Computed values

Within CCSD(T) with measured sublimation enthalpies, the reaction Ir(cod)Cp(g) + 1/2 CH3OH(g) → Ir(s) + cod(g) + CpH(g) + 1/2 HCHO(g) (cod: 1,5-cyclooctadiene) is found to have a heat of reaction at 298 K (ΔH) of 0.89 eV. Within RPBE//r²SCAN+rVV10, the ligand transfer F* + GeCl4 → Cl* + GeFCl3, which hands Cl to a top Si atom (originally bonded to 3 O and 1 F) on amorphous SiO2 with 4.1 F per nm² (1.45 nm² cell) (remark: not checked against measurements; one patch of a glass that a learned potential made; the surface is metastable, as it has a lower form) is found to have a ΔE_ads before reaction (negative if bound) of 0.41 eV, a ΔE_rxn (separated reactants → separated products) of 0.61 eV, a reaction energy from the separated reactants to the adsorbed products, before desorption of 1.97 eV and a reaction energy of the product desorption step of -1.36 eV. F hopping between interstitial positions in MoC (P-6m2) (on the way F takes a site of C and pushes that atom out, at the highest saddle for diffusion in three dimensions, F next to 4 Mo and 3 C, host C displaced off the lattice sites) was studied in r²SCAN (remark: rough, from a coarse k-mesh), where its relaxation volume equals 10.8 Å³. Within r²SCAN+rVV10, one Mn atom on free-standing pristine graphene, at 2% biaxial tension (where it lands, in a periodic sheet of 72 atoms) is found to have an electron work function at the surface on the atom's side of 3.77 eV. Within rev-vdW-DF2, the band of the antisymmetric deformation of CH3 bonded to C (mixed with the antisymmetric deformation of CH3 bonded to N; scissor of CH2 bonded to C and N; 9 modes per cell) at the reacting site after the step Hf(NEtMe)4 → Hf(NEtMe)3* + NEtMe* on clean (100) face of germanium with p(2×2)-ordered buckled dimers (1.3 nm² cell) (remark: not checked against measurements; the product may have lower forms) is found to have an IR intensity per cell from the dynamic dipole normal to the surface of 11 km/mol. The recoil ejection of SiH from the surface of Si0.5Ge0.5 (100) (2×1) dimer-reconstructed surface, one H per dimer atom, with 3.3 extra O/nm² (kick along the outward normal to the group SiH as a whole, which has 1 Si-Ge and 2 Si-O bonds to the surface and whose Si lies 1.36 Å below the highest atom, 1.22 nm² cell at 0 K, one trajectory after a recoil of 15.58 eV) was studied in r²SCAN molecular dynamics, where its ΔE_pot(t = 66.25 fs) equals 10.89 eV and its ΔE_pot(t = 86.55 fs) equals 11.83 eV. Within r²SCAN with a full core hole, an O atom (neighbours Ga at 1.83 Å (which has 4 O), Ga at 1.92 Å (4 O), Ga at 2.15 Å (5 O)) in non-crystalline In–Ga–Zn oxide with [In]:[Ga]:[Zn] = 1:4:1 (defect-free, quenched sample 2, 1 eV broadening, energy scale calibrated to ZnO's measured peak) (remark: such values missed their lab check; a learned potential made the glass) is found to have an onset energy of the oxygen K-edge NEXAFS spectrum at the 0.25 Mb level of 532.45 eV, an O K-edge XAS centroid (528–548 eV) of 538.47 eV, a 1st peak energy in O K-XANES (of 4 peaks) of 534.3 eV, an absorption peak position E_peak at the O K edge (peak 2 of 4) of 536.1 eV, an E_peak (O K-edge absorption, peak 3 of 4) of 539.7 eV and a position of the 4th of 4 absorption peaks at the O K edge of 542.9 eV. Within r²SCAN ΔSCF on r²SCAN+rVV10 geometries, a C atom (in C5HCuF6O2; bonded to 3 F and C; one of 2 alike) of the adsorbed product of the step Si-H* + Cu(hfac)2 → Si-Cu(hfac)* + Hhfac on H–Si(100)(2×1) with one Si–H bond per dimer atom (coverage 0.85 per nm²) (remark: not checked against measurements; the product may have lower forms) is found to have a C 1s core-level shift with respect to C bound to 4 H atoms in gaseous CH4 of 5.94 eV, a C 1s binding-energy shift excluding final-state relaxation, relative to C coordinated to 4 H in gaseous CH4 of 7.45 eV and a final-state contribution to the C 1s core-level shift relative to C bonded to 4 H in gas-phase CH4 of -1.51 eV. Ni migration by the vacancy mechanism in rock-salt ZrN (Fm-3m) (path: the lowest for long-range travel, on Zr's site, paired with a vacancy of Zr) was studied in PBEsol (remark: not checked against measurements), where its diffusion energy barrier equals 2.72 eV. Within r²SCAN, an In atom (bonded to 6 O; to 5 O without the defect; 2.73 Å from the defect) at an O vacancy (charge +2; the missing O was bonded to 3 In and 1 Zn; nearest metals In at 2.2 Å, In at 2.3 Å, Zn at 2.7 Å, In at 2.7 Å and In at 3.4 Å) in amorphous In-Zn oxide (In:Zn = 5:1) (remark: not checked against measurements; a learned potential made the glass; without the cell's charged background, about 0.2 eV higher per unit of positive charge; with the core hole its sign may differ) is found to have an In 1s binding energy shift in the initial-state approximation, relative to the In mean in the pristine film of 0.34 eV and an initial-state In 1s core-level binding energy shift relative to the same atom in the defect-free structure of -0.01 eV. the polar Pca2₁ phase of Hf0.5Zr0.5O2 with 3.12 cat.% Ba and compensating vacancies on 1.56% of O sites ((111) film at +2% biaxial strain, one quasi-random Zr16Hf15BaO63 cell, uniform polarization reversal with the polar and spacer layers swapping roles) was studied in r²SCAN (remark: not checked against measurements; another path to the same state is lower), where its switching barrier Eb equals 47.5 meV per formula unit. Within DD-PBE0 on HSE06 geometries, vanadium incorporated on the Zr sublattice in monoclinic ZrO2 (charge 0, spin 1/2, about C1 symmetry, nucleus: Zr with 7 O at 2.04 to 2.29 Å, 3.15 Å from the atom with the most spin) (remark: not checked against measurements) is found to have a quadrupole interaction constant eQV_zz/h for zirconium-91 of -23.6 MHz. the reaction 2 Co(iPr-amd)2(g) + 11 Al(CH3)3(g) + 19/2 H2(g) → Co2Al9(s) + 2 AlH2(iPr-amd)(g) + 6 CH3CHCH2(g) + 4 HCN(g) + 27 CH4(g) (iPr-amd: N,N'-diisopropylacetamidinate) was studied in r²SCAN+rVV10//rev-vdW-DF2 (remark: this method missed its lab check, putting depositions too far uphill), where its ZPE-uncorrected reaction energy (electronic energies only) equals -12.54 eV, its Gibbs reaction energy at 200 °C, all gases at 1 bar each equals -20.46 eV, its Gibbs reaction energy at 300 °C, all gases at 1 bar each equals -22.23 eV and its Gibbs reaction energy at 400 °C, all gases at 1 bar each equals -23.90 eV. The Li–Li complex (Li(i)–Li(Ga)) in wurtzite GaN (P6_3mc) (charge +1, spin 1, about Cs symmetry, nucleus: Ga with 4 N at 1.92 to 1.94 Å, 1.94 Å from the atom with the most spin, mean of 2 alike) was studied in HSE06, where its ⁶⁹Ga quadrupole coupling constant equals 14.3 MHz, its asymmetry parameter η equals 0.42, its spin-up minus spin-down electron count in the atom's Voronoi cell equals -0.007 electrons, its PAW-sphere s spin population of the atom equals -0.006 electrons, its p contribution to the site's PAW-sphere spin magnetisation equals -0.012 electrons and its d contribution to the site's PAW-sphere spin magnetisation equals 0.009 electrons. Within r²SCAN+rVV10, TiO2-terminated tetragonal SrTiO3 (001), originally clean, after adsorbing 0.8 HBr per square nanometre (1.21 nm² cell) is found to have a VBM of the upper half of the slab vs. vacuum of -6.44 eV and a conduction band minimum of the slab's upper half relative to vacuum of -4.46 eV. Au on Al's site in Al8SbAs7 (F-43m) (an ordered alloy, on the 16e site with 3 As + 1 Sb neighbours at a mean 2.49 Å) was studied in r²SCAN with HSE06 band edges (remark: spin-orbit coupling matters here, and is left out; less sure for a partly filled d or f shell; a charge may not be stable), where its (-1/-2) CTL above the VBM equals 1.55 eV and its (-1/-2) CTL below the CBM equals 0.10 eV. the protonolysis reaction Ta(CH3O)Cl4(g) + CH3OH(g) → Ta(CH3O)2Cl3(g) + HCl(g) was studied in ωB97X-D3(BJ), where its change in entropy from reactants to products at 298 K and 1 bar equals -27.6 J/(mol K) and its zero-point energy difference (products minus reactants) equals -9.2 kJ/mol. Within DD-r²SCAN, the vacancy–Mg complex (VIn–MgIn) in bixbyite In2O3 (on the In site with 6 O neighbours at a mean 2.18 Å and the In site with 6 O neighbours at a mean 2.19 Å, net spin 0 μB at charge -2 and 1 μB at charge -3, in a metastable form at charge -2) (remark: one charge is never the lowest (negative U); a lower electronic state was found; the pair isn't bound at some charges; such values missed their lab check) is found to have a lattice relaxation energy in charge state -2, starting from the relaxed structure of charge state -3 of 2.76 eV. a single zirconium solute atom on a substitutional site 4.4 Å below the (10-11) surface of ruthenium was studied in r²SCAN+rVV10 on rescaled rev-vdW-DF2 geometries (remark: the same calculation in rev-vdW-DF2 missed its lab check on pure metals), where its substitutional formation energy E_form (Zr supplied by solid zirconium, Ru removed to solid ruthenium) equals -0.44 eV. Within optB88-vdW//rev-vdW-DF2, CH2NH* → CH2N* + H* on Al/Cu-terminated θ-CuAl2(101) (remark: not checked against measurements) is found to have a ΔrE for separately adsorbed species of 0.01 eV. the reaction Al(CH3CH(CH2)CH3)(dmap)* → Al(CH3CH(CH2)CH3)* + dmap* on Al/Cu-terminated η2-CuAl(001) (axes b < c < a) (dmap: 1-dimethylamino-2-propoxide) was studied in optB88-vdW//rev-vdW-DF2 (remark: this method puts whole depositions too far uphill), where its ΔrE for separately adsorbed species equals 0.44 eV. Within harmonic transition-state theory on rev-vdW-DF2, the reaction Ni(CH3C(CH2)CH3)Cl* → NiCl* + CH3C(CH2)CH3* on Al-terminated Ni2Al3(10-11) (remark: this method missed its lab check on barriers) is found to have a decadic logarithm of the forward rate coefficient in s⁻¹ at 200 °C of 6.5, a decadic logarithm of the forward rate coefficient in s⁻¹ at 300 °C of 7.8, a decadic logarithm of the forward rate coefficient in s⁻¹ at 400 °C of 8.8 and a log10 of the reverse rate coefficient in s⁻¹ per surface site at 300 °C, for unit coverages of the reacting species of 4.6. The Hf interstitial (Hf(i)) in θ-Al2O3 (C2/m) (in the lowest form on its migration path) was studied in r²SCAN (remark: depends on the cell's size; a rival form or path lies close; not checked against measurements), where its lowest principal elastic dipole moment at charge +2 and EF = Ev (positive sign: defect expands the lattice) equals 25.4 eV, its P2 (principal elastic dipole components ordered P1 ≤ P2 ≤ P3, positive = expansive), q = +2, EF = E_VBM equals 34.7 eV and its largest principal value of the elastic dipole tensor in charge state +2 with the Fermi level at the VBM (positive for lattice expansion) equals 47.2 eV. thermal atomic layer deposition of Ti5Si3 from TiCl4 followed by Si2H6 on the mixed Si/Ti-terminated Ti5Si3(0001) surface (doses: 10 Pa for 2 s then 100 Pa for 10 s, with 5 s purges) was studied in a mean-field microkinetic model on RPBE//rev-vdW-DF2 (worse than guessing on published processes) (remark: this model missed its lab check; some by-products' volatility is assumed; no growth of Ti5Si3; that may be false, as this functional puts deposition too far uphill), where its net Si growth per cycle at 300 °C equals 0.17 atoms/nm² and its net Ti growth per cycle at 300 °C equals 0.084 atoms/nm².